Simulation summary

monoclinic HfO2 (P21/c), Ti on Hf's site next to interstitial N, net spin 1 μB at charge -2 and 0 μB at charge -3, in a metastable form at charge -2 by HSE06 (remark: one charge is never the lowest (negative U); the same atoms are lower as another defect; such values missed their lab check) → relaxation energy in charge state -2, from the equilibrium geometry of charge state -3 1.82 eV, Huang–Rhys factor on the q = -2 potential energy surface, starting from the q = -3 structure 73, energy of the effective phonon mode at charge -2, 1D configuration coordinate for the -2/-3 transition 22 meV, relaxation energy in charge state -3, from the equilibrium geometry of charge state -2 1.63 eV, Huang–Rhys factor on the q = -3 potential energy surface, starting from the q = -2 structure 64, energy of the effective phonon mode at charge -3, 1D configuration coordinate for the -2/-3 transition 22 meV
4H-silicon carbide (P6_3mc), boron–vacancy defect pair (B_C–v_Si), hk configuration, Si(h) and C(k) sites, total magnetic moment 0 μ_B for q = +3 and 1 μ_B for q = +2 by r²SCAN (remark: it has rearranged away from the named sites; the spin is unsure; may be a broken-symmetry spin state; one charge is never the lowest (negative U); such values missed their lab check) → relaxation energy in charge state +3, from the equilibrium geometry of charge state +2 0.30 eV, Huang–Rhys factor on the q = +3 potential energy surface, starting from the q = +2 structure 4.7, energy of the effective phonon mode at charge +3, 1D configuration coordinate for the +3/+2 transition 54 meV, relaxation energy in charge state +2, from the equilibrium geometry of charge state +3 0.29 eV, Huang–Rhys factor on the q = +2 potential energy surface, starting from the q = +3 structure 4.6, energy of the effective phonon mode at charge +2, 1D configuration coordinate for the +3/+2 transition 52 meV
zinc-blende GaAs (F-43m), Os on Ga's site, net spin 0 μB at charge +1 and 1 μB at charge 0 by HSE06 (remark: such values missed their lab check) → relaxation energy in charge state +1, from the equilibrium geometry of charge state 0 0.16 eV, Huang–Rhys factor on the q = +1 potential energy surface, starting from the q = 0 structure 11, energy of the effective phonon mode at charge +1, 1D configuration coordinate for the +1/0 transition 13 meV, relaxation energy in charge state 0, from the equilibrium geometry of charge state +1 0.16 eV, Huang–Rhys factor on the q = 0 potential energy surface, starting from the q = +1 structure 11, energy of the effective phonon mode at charge 0, 1D configuration coordinate for the +1/0 transition 14 meV
wurtzite aluminum nitride (P6_3mc), palladium substituting for aluminum, N↑ − N↓ equivalent to 1 μB at q = +2 and 2 μB at q = +1 by HISS (remark: such values missed their lab check) → relaxation energy in charge state +2, from the equilibrium geometry of charge state +1 0.61 eV, Huang–Rhys factor on the q = +2 potential energy surface, starting from the q = +1 structure 8.6, energy of the effective phonon mode at charge +2, 1D configuration coordinate for the +2/+1 transition 60 meV, relaxation energy in charge state +1, from the equilibrium geometry of charge state +2 0.69 eV, Huang–Rhys factor on the q = +1 potential energy surface, starting from the q = +2 structure 9.5, energy of the effective phonon mode at charge +1, 1D configuration coordinate for the +2/+1 transition 63 meV
HfZrO4 (Pc), Au on Hf's site, net spin 1 μB at charge -2 and 0 μB at charge -3 by HISS (remark: it has rearranged away from the named sites; such values missed their lab check) → relaxation energy in charge state -2, from the equilibrium geometry of charge state -3 1.92 eV, relaxation energy in charge state -3, from the equilibrium geometry of charge state -2 1.52 eV
sapphire (alumina), tellurium substituting for oxygen, N↑ − N↓ equivalent to 0 μB at q = +2 and 1 μB at q = +1 by DD-r2SCAN (remark: such values missed their lab check) → relaxation energy in charge state +2, from the equilibrium geometry of charge state +1 1.84 eV, Huang–Rhys factor on the q = +2 potential energy surface, starting from the q = +1 structure 34, energy of the effective phonon mode at charge +2, 1D configuration coordinate for the +2/+1 transition 47 meV, relaxation energy in charge state +1, from the equilibrium geometry of charge state +2 1.97 eV, Huang–Rhys factor on the q = +1 potential energy surface, starting from the q = +2 structure 43, energy of the effective phonon mode at charge +1, 1D configuration coordinate for the +2/+1 transition 40 meV